Calculated properties

hydroxylated low-cristobalite SiO$_2$(101) with 4.9 non-geminal silanols per nm², etch step (*CH2)(*O)2SiF + CH3F(g) → (*O)2SiF2 + *CH2(CH3) (CH3F breaking the Si-C back bond; CH2 in place of one of the site's O neighbours), 1.63 nm² cell; r2SCAN+rVV10 (remark: the product probably lies well above its usual form); ΔE$_{ZPE}$ for the reaction, from isolated reactants to product: 0.11 eV
otherwise clean Si(001)-2×1, with its top layer of Ge, reaction CH(CH3)2* → H* + C3H6(g) (β-hydride elimination; the group's β H atom goes to a surface Ge atom that is two bonds from its site) at the two atoms of one dimer (Ge-CH(CH3)2 and Ge-H), 2.36 nm² cell; r2SCAN+rVV10 (remark: a state with two lone dangling bonds may have a lower, spin-polarized form); zero-point correction to the reaction energy (to the separated products): -0.15 eV
F-Si(100) surface (2×1, 1 F on each dimer atom), etch step (*Si)2(*SiF)SiF + F2(g) → (*Si)(*SiF)SiF2 + *SiF (F2 breaking the Si-Si back bond; doped with As; As in place of a subsurface Si, two bonds from the site), 1.18 nm² cell; r2SCAN+rVV10 (remark: a state is metallic, and so sensitive to the k-mesh; for very heavy doping, and the dopant's effect is uncertain by about 0.1 eV); ΔZPE_rxn (separated reactants → product): 0.07 eV
amorphous Si3N4 with 4.3 NH2 and 4.3 NH per nm², etch step (*N)3Si(NH2) + HF(g) + H2O(g) → (*N)2SiF(NH2) + *NH + H2O(g) (HF breaking the Si-N back bond, with H2O as the proton's relay), at the Si that starts bonded to N at 1.72, N at 1.75, N at 1.77 and N at 1.77 Å, whose 1.77 Å bond breaks, 1.16 nm² cell; r2SCAN+rVV10 (remark: its edge-sharing tetrahedra may be unusually reactive; one patch of a glass that a learned potential made; one site of one small amorphous model; the surface is metastable, as it has a lower form); ΔZPE of reaction (isolated reactants to isolated products): 0.13 eV